| crystal | case | method | remark | ¹⁷O quadrupole coupling constant (C_Q) [MHz] |
|---|---|---|---|---|
| a-Ga-Zn-O (cation ratio Ga:Zn = 1:5) | O atom (bonded to 1 Ga and 3 Zn; 3.17 Å from the defect) at interstitial H (charge -1; as H on metal; nearest metals Zn at 1.6 Å, Zn at 1.7 Å, Zn at 2.2 Å, Zn at 2.8 Å and Zn at 3.2 Å) | HSE06 on r2SCAN geometries | such values missed their lab check; a learned potential made the glass; usually not the lowest form at this charge; includes a lasting rearrangement of the glass | 3.17 |